Calculated properties

* Janus monolayer of SnS-type Si$_2$SeTe with the SiSe half above and the SiTe half below, in a form with the polar displacement turned along the zigzag axis, on the polar form's lattice: PBEsol (remark: not checked against measurements; the gap closes away from the polar form, so it's sensitive to the k-mesh; the gap closes, so it's sensitive to the k-mesh) energy relative to the polar form 43.98 meV per 4-atom cell
* out-diffusion of phosphorus at the stepped (211) surface of iridium, 1.4 P atoms/nm², from its most stable site 2.15 to 4.3 Å deep to that up to 2.15 Å deep: r²SCAN+rVV10 on rescaled rev-vdW-DF2 geometries (remark: not checked against measurements; metastable, as a structure with a displaced host atom lies over 1 eV lower; the saddle leads to a state with a displaced host atom; not the effective barrier, as the route passes a lower minimum that would trap the atom) energy of the saddle point relative to the starting site (without zero-point energy) 0.08 eV
* bare Ta(110) surface, ordered monolayer of the alcohol C8H18O (R-OH → RO* + ½ H2, R = octyl), 3.72 molecules per nm², 2 per cell: optB88-vdW on rev-vdW-DF2 geometries (remark: not checked against measurements; noisy by about 0.05 eV) work function of the uncoated surface 4.99 eV
* reaction Al(CH$_3$CH(CH$_2$)CH$_3$)2* + CuCl* → Al(CH$_3$CH(CH$_2$)CH$_3$)2Cl* + Cu* on Al/Cu-terminated θ-CuAl$_2$(101): optB88-vdW//rev-vdW-DF2 (remark: the same calculation in rev-vdW-DF2 missed its lab check; the saddle is only one stage's, and another may be higher; DFT didn't follow the whole path) activation barrier from the separately adsorbed reactants 0.00 eV
* a free-standing (-111) film of 6 cation layers cut from monoclinic (P21/c) ZrO2, bare, doped with 1 Ca for Zr and 1 O vacancy per 44 Å² cell, dopants in the outermost cation layer: one-shot HSE06 on r²SCAN+rVV10 orbitals and geometries (remark: the same calculation in r2SCAN+rVV10 missed its lab check) segregation energy from the film's middle (negative if favorable) -1.981 eV per Ca
* dinickel silicide (Pnma, orthorhombic), substitutional Ag on the Si site, rich limits set by the pure elements or spontaneous vacancies, ignoring other compounds: optB86b-vdW on r²SCAN geometries (remark: not checked against measurements) solution energy (Ni-rich, Ag from bulk Ag) 0.68 eV, solution energy (Si-rich, Ag from bulk Ag) 2.29 eV
* α-MoO$_3$(010) following HCl adsorption on the bare surface to θ = 0.8 nm⁻², reaction HCl(g) → HCl(surface, split or whole), 1.29 nm² cell: r²SCAN+rVV10 (remark: not checked against measurements; the slab may be too thin) mean reaction energy (from zero up to this coverage) -0.19 eV
* AlH(CH3)2 adsorbed on Al-terminated Al3Ta(110) precovered with 8.6 CH3O per nm², 1.4 nm² cell: rev-vdW-DF2 (remark: this method missed its lab check on clean surfaces; the surface itself rearranges; the layer rearranges into a higher form than its reference, and a lower one may exist; an adsorbed state may be short-lived; the layer has a lower arrangement that the search missed; it binds differently on the clean surface) change in adsorption energy from the clean surface (positive if weaker) 1.15 eV
* reaction Si2H6* + Cl* → SiH3SiH2* + HCl* on Si-terminated IrSi(011) (axes b < a < c) precovered with 8.9 Cl per nm², 1.57 nm² cell: harmonic transition-state theory on RPBE//rev-vdW-DF2 log10 of the forward rate constant in s⁻¹ (200 °C, per site at unit coverages) -10.7, log10 of the forward rate constant in s⁻¹ (300 °C, per site at unit coverages) -6.9, log10 of the forward rate constant in s⁻¹ (400 °C, per site at unit coverages) -4.1, log10 of the backward rate constant in s⁻¹ (300 °C, per site at unit coverages) -10.7
* the reaction CH3CH2OH* → CH3CHOH* + H* on Mo(110) precovered with 1.7 C6H6 per nm², 1.75 nm² cell: optB88-vdW//rev-vdW-DF2 (remark: the same calculation in rev-vdW-DF2 missed its lab check on clean surfaces' barriers; any barrier to entering the layer is left out) energy of the transition state relative to the gas-phase reactant -0.12 eV
* α-alumina, Pt interstitial, charge -1, spin 1/2, about C1 symmetry, nucleus: Al with 4 O at 1.77 to 2.00 Å, 2.29 Å from the atom with the most spin: HSE06 (remark: this charge is never the stable one) quadrupole coupling eQVzz/h of ²⁷Al -11.7 MHz, field-gradient asymmetry η 0.52, net spin on the atom (in its Voronoi cell) 0.049 electrons, net s spin on the atom (in its PAW sphere) 0.013 electrons, net p spin on the atom (in its PAW sphere) 0.012 electrons, net d spin on the atom (in its PAW sphere) 0.004 electrons
* bare CoSi2(111), ending in a Si-Co-Si trilayer, intact adsorbed GaCl3, coverage 0.91 per nm²: r²SCAN on r²SCAN+rVV10 geometries (remark: partly dissociated, with a bond stretched by over 18%; at best metastable, as a reacted form is lower) work function with the adsorbate 5.47 eV